Relaxed structures from a DFT study of these cases:
- an In vacancy with added H near the interface of amorphous Al2O3 on bixbyite In2O3(001)
- an In vacancy near the interface of amorphous Al2O3 on bixbyite In2O3(001)

They can include metastable forms and reference structures, such as a clean host or a free molecule. Learned potentials proposed many of the starting structures, and made any amorphous part.

A periodic cell (Al44In47O138, charge +1, net moment 2 μB), relaxed in HSE06:
229
Lattice="10.1571 0 0 0 10.1571 0 0 0 26.5713" pbc="T T T"
O 9.582 3.168 0.008
O 6.517 3.955 0.187
O 1.954 4.499 0.188
O 3.872 9.412 0.348
In 2.661 7.72 0.934
In 0.108 4.921 1.037
In 0.222 9.79 1.093
In 7.885 2.646 1.152
In 2.726 2.794 1.187
In 5.341 5.386 1.215
In 7.625 7.707 1.154
In 5.282 0.515 1.257
O 9.32 1.197 2.116
O 1.189 6.4 2.139
O 6.33 9.053 2.137
O 4.203 4.005 2.22
O 4.011 6.755 2.298
O 1.725 9.122 2.425
O 3.664 1.314 2.531
O 8.774 4.11 2.487
O 6.791 6.295 2.521
O 9.085 8.613 2.496
O 6.506 1.677 2.636
O 1.39 3.606 2.643
In 7.841 0.09 3.335
In 2.661 5.218 3.287
In 5.539 7.72 3.649
In 4.923 2.65 3.737
In 10.002 2.66 3.665
In 0.508 7.735 3.664
In 2.68 0.135 3.975
In 7.815 5.194 4.05
O 4.042 8.698 4.741
O 1.371 1.694 4.816
O 6.46 3.648 4.798
O 8.775 1.253 4.87
O 3.668 4.123 4.876
O 1.765 6.35 4.869
O 9.14 6.782 4.871
O 6.818 9.156 4.865
O 6.364 6.416 5.243
O 1.288 9.105 5.224
O 4.114 1.312 5.263
O 9.222 4.023 5.263
In 0.2 0.522 6.222
In 2.697 2.698 6.201
In 7.807 2.663 6.206
In 5.229 4.869 6.183
In 0.208 5.565 6.219
In 2.729 7.768 6.196
In 7.784 7.755 6.218
In 5.256 9.95 6.18
O 6.372 1.324 7.172
O 1.3 4.057 7.165
O 4.155 6.42 7.205
O 9.22 9.127 7.157
O 6.797 4.088 7.497
O 3.699 9.2 7.54
O 1.735 1.308 7.589
O 4.072 3.632 7.6
O 1.413 6.816 7.632
O 6.468 8.723 7.63
O 9.153 1.721 7.662
O 8.824 6.387 7.728
In 7.803 0.146 8.379
In 2.753 5.212 8.42
In 5.559 2.657 8.723
In 4.939 7.783 8.726
In 10.086 7.87 8.666
In 0.521 2.799 8.813
In 7.731 5.139 9.018
In 2.73 0.233 9.077
O 9.045 3.726 9.798
O 6.821 1.218 9.914
O 1.915 4.018 9.854
O 6.589 6.788 9.874
O 1.399 8.816 9.852
O 8.778 9.09 9.935
O 4.037 1.755 9.957
O 3.755 6.409 9.965
O 6.311 4.023 10.264
O 4.166 9.175 10.276
O 1.261 1.367 10.392
O 9.857 6.639 10.93
In 7.841 2.666 11.135
In 2.774 7.887 11.211
In 5.186 0.589 11.32
In 5.281 5.579 11.286
In 0.15 10.012 11.309
In 2.623 2.791 11.358
In 7.657 7.901 11.353
O 0.664 6.663 11.801
O 4.18 4.076 12.281
O 6.233 9.189 12.266
O 9.22 1.444 12.382
O 6.462 1.858 12.582
O 6.764 6.426 12.632
O 1.685 9.102 12.647
O 8.49 4.047 12.736
O 3.901 6.873 12.703
O 9.065 8.864 12.666
O 3.603 1.348 12.857
O 1.5 3.735 12.935
In 7.663 0.223 13.445
In 2.769 5.26 13.526
In 4.951 2.771 13.811
In 10.075 2.819 13.897
In 0.35 7.818 13.869
In 5.443 7.807 13.945
In 2.506 0.12 14.267
In 7.829 5.427 14.258
O 1.774 6.545 14.915
O 8.846 7.091 14.896
O 6.908 9.046 14.87
O 6.711 3.627 15.049
O 4.017 4.451 14.983
O 4.111 9.118 14.994
O 1.038 1.502 15.112
O 8.65 1.174 15.207
O 5.778 1.334 15.171
O 9.355 4.236 15.306
O 6.088 6.23 15.278
O 1.04 9.078 15.417
Al 7.24 2.063 15.79
Al 7.921 8.177 15.947
Al 4.748 0.234 16.051
Al 10.087 0.249 16.105
Al 5.899 4.749 16.183
O 3.321 1.244 16.276
O 1.627 3.93 16.394
Al 3.184 4.757 16.508
Al 1.667 7.325 16.586
Al 0.051 4.799 16.731
Al 1.872 2.114 16.754
O 9.084 9.108 16.919
O 0.151 6.516 17.194
O 4.672 4.004 17.259
O 7.401 4.9 17.335
O 6.99 7.665 17.338
O 3.011 6.244 17.435
O 7.31 2.112 17.55
O 5.62 10.024 17.506
O 0.588 1.119 17.559
O 1.412 8.527 17.94
O 9.756 3.978 18.333
Al 9.81 8.132 18.308
Al 7.969 3.539 18.395
Al 7.406 6.328 18.354
Al 5.832 8.469 18.448
O 2.393 2.857 18.491
Al 6.519 0.878 18.714
Al 4.13 3.173 18.699
O 4.15 8.21 18.866
O 5.887 6.475 19.198
Al 0.701 0.703 19.295
Al 3.82 6.434 19.314
Al 2.542 8.738 19.252
O 4.975 1.779 19.415
O 8.735 6.962 19.38
Al 1.047 3.591 19.469
O 6.798 9.427 19.557
O 9.711 9.501 19.609
O 6.866 3.91 19.695
O 4.156 4.59 19.728
O 2.396 0.253 19.764
O 7.676 1.443 20.039
O 2.204 7.217 20.067
O 0.238 2.178 20.192
O 1.776 4.711 20.611
Al 5.889 5.288 20.613
Al 8.198 9.859 20.658
Al 3.93 0.974 20.812
Al 6.487 2.564 20.935
O 4.393 6.385 21.182
Al 8.498 6.826 21.21
Al 1.563 6.303 21.436
O 3.077 2.414 21.514
Al 3.607 4.194 21.501
Al 9.301 2.28 21.648
O 7.26 5.716 21.657
O 5.546 1.214 21.759
O 5.425 3.932 21.782
O 7.842 8.401 21.779
O 3.725 9.49 21.778
O 10 6.18 21.921
O 9.153 0.538 22.027
O 7.777 2.987 22.086
Al 4.007 7.729 22.236
O 0.203 3.395 22.566
O 2.355 7.309 22.727
O 1.47 0.932 22.948
Al 1.877 2.8 22.921
O 2.772 4.464 23.045
Al 6.911 4.217 23.101
Al 2.921 10.143 23.207
Al 9.953 4.992 23.349
Al 10.145 0.048 23.41
Al 6.926 8.313 23.354
Al 5.715 1.179 23.506
O 5.217 7.758 23.525
O 0.12 8.543 23.941
O 6.893 10.025 24.001
O 4.088 0.907 24.131
O 8.425 4.71 24.112
O 6.121 5.403 24.146
O 6.16 2.729 24.174
O 7.96 7.406 24.424
O 0.884 5.844 24.479
Al 1.755 7.627 24.479
O 2.521 9.275 24.624
O 1.681 3.007 24.685
O 9.479 1.013 24.792
Al 4.851 6.333 24.922
Al 2.413 4.776 25.03
Al 7.505 5.831 25.223
O 3.145 6.754 25.34
Al 7.921 0.322 25.403
Al 9.466 7.773 25.401
O 4.208 4.579 25.517
Al 0.46 2.178 25.621
Al 5.319 3.207 25.649
Al 3.217 0.41 25.759
O 6.067 6.71 26.288
O 0.899 8.034 26.312
O 8.629 9.129 26.337
O 4.228 1.94 26.443
O 6.931 1.146 26.531
O 8.811 6.328 26.513
O 1.581 1.081 26.562
